Simulation summary

Ca5Al2P6 (Pbam) / HSE06 + SOC / intrinsic a-axis thermopower at 600 K: -1066 uV/K / intrinsic a-axis thermopower at 900 K: -738 uV/K / b-axis Seebeck coefficient αb (undoped, T = 600 K): -833 uV/K / b-axis Seebeck coefficient αb (undoped, T = 900 K): -625 uV/K / undoped c-axis Seebeck coefficient at 600 K: 111 uV/K / undoped c-axis Seebeck coefficient at 900 K: 101 uV/K
ScCuSi (P-62m) / r²SCAN + SOC (remark: The undoped crystal's own electrons and holes change the coefficient by 10 μV/K or more up to 10²¹ per cm³ at 300 K, up to 10²¹ at 600 K and up to 10²¹ at 900 K, and the second set's often at heavier doping and lower temperature too. Those values, of which some even have their sign reversed, hang on the overlap, and on giving electrons and holes the same relaxation time. r2SCAN can close a real gap. HSE06 gives these bands no gap) / undoped Seebeck coefficient at 300 K: -8 uV/K / undoped Seebeck coefficient at 600 K: -10 uV/K / undoped Seebeck coefficient at 900 K: -4 uV/K